{"compound": "gaseous CH2FCF2", "system": "name: 1,1,2-trifluoroethyl radical", "method": "ωB97M-V//ωB97X-D3(BJ)", "remark": "not checked against measurements", "vertical ionization potential [eV]": 9.69, "electron affinity (vertical) [eV]": 0.30, "AEA (anion consists of loosely bound fragments) [eV]": 2.20, "E(neutral) − E(anion) at the optimised anion geometry (weakly bound fragments) [eV]": 4.34}
{"compound": "gaseous WOI", "system": "name: iodooxotungsten", "method": "B2GP-PLYP-D3(BJ)//ωB97X-D3(BJ)", "remark": "not checked against measurements", "vertical ionization potential [eV]": 8.48, "adiabatic ionisation potential (AIP) [eV]": 8.02}
{"compound": "gaseous Zr(NH2)(NMe2)", "system": "name: amido(dimethylamido)zirconium", "method": "B2GP-PLYP-D3(BJ)//ωB97X-D3(BJ)", "remark": "not checked against measurements; a ground state's spin is unsure; not a one-electron transition, so may not be a spectrum's first strong band", "vertical ionization potential [eV]": 5.83}
{"compound": "gaseous SiOCl", "system": "name: chlorooxosilicon", "method": "r2SCAN-D4//ωB97X-D3(BJ)", "remark": "not checked against measurements", "vertical ionization potential [eV]": 10.30, "electron affinity (vertical) [eV]": 2.35, "adiabatic EA [eV]": 2.91, "anion VDE [eV]": 3.38}
{"compound": "gaseous PbMe4", "system": "name: tetramethyllead", "method": "CCSD(T)//ωB97X-D3(BJ)", "remark": "not checked against measurements", "vertical ionization potential [eV]": 9.10, "adiabatic ionisation potential (AIP) [eV]": 8.20}
{"compound": "gaseous CFClBr2", "system": "name: dibromochlorofluoromethane", "method": "CCSD(T)//ωB97X-D3(BJ)", "vertical ionization potential [eV]": 10.81}
{"compound": "gaseous InCl(NMe2)", "system": "name: chloro(dimethylamido)indium", "method": "PBE0-D3(BJ)//ωB97X-D3(BJ)", "remark": "not checked against measurements", "vertical ionization potential [eV]": 8.23, "adiabatic IE to a weakly bound cationic complex of fragments [eV]": 5.44, "electron affinity (vertical) [eV]": 1.60, "adiabatic EA [eV]": 2.40, "anion VDE [eV]": 2.98}
{"compound": "gaseous Rh(CO)(PH3)", "system": "name: carbonyl(phosphine)rhodium", "method": "ωB97M-V//ωB97X-D3(BJ)", "remark": "not checked against measurements", "vertical ionization potential [eV]": 7.25}
{"compound": "gaseous Nb(NH2)4", "system": "name: tetraamidoniobium", "method": "ωB97M-V//ωB97X-D3(BJ)", "remark": "not checked against measurements", "vertical ionization potential [eV]": 6.36, "adiabatic ionisation potential (AIP) [eV]": 5.71}
{"compound": "gaseous Zn(iPr)2", "system": "name: diisopropylzinc", "method": "ωB97M-V//ωB97X-D3(BJ)", "vertical ionization potential [eV]": 8.18}
{"compound": "gaseous ZrCl2", "system": "name: zirconium dichloride", "method": "B2GP-PLYP-D3(BJ)//ωB97X-D3(BJ)", "remark": "not a one-electron transition, so may not be a spectrum's first strong band", "vertical ionization potential [eV]": 7.51}
{"compound": "gaseous SbEt", "system": "name: ethylantimony", "method": "r2SCAN-D4//ωB97X-D3(BJ)", "remark": "not checked against measurements", "vertical ionization potential [eV]": 8.03, "adiabatic ionisation potential (AIP) [eV]": 7.95, "electron affinity (vertical) [eV]": 0.94, "adiabatic EA [eV]": 1.01, "anion VDE [eV]": 0.99}